Simulation summary

* α-quartz SiO₂(0001) with 9.7 × 10¹⁴ F atoms/cm², etch step (*O)SiF3 + H(g) → *O• + SiHF3(g) (H• breaking the last Si-O back bond, from the Si side; once the site has reacted with 1 HF), cell area 1.44 nm²: transition-state theory on r2SCAN+rVV10 (remark: this method missed its lab check on barriers; a lower path may exist; semilocal DFT tends to lower or remove radicals' barriers) log10(r/s⁻¹) for barrier crossing per vacant site from the gas at 1 Torr and 25 °C -31.0, log10(r/s⁻¹) for barrier crossing per vacant site from the gas at 1 Torr and 250 °C -15.5, log10(r/s⁻¹) for barrier crossing per vacant site from the gas at 1 Torr and 600 °C -7.3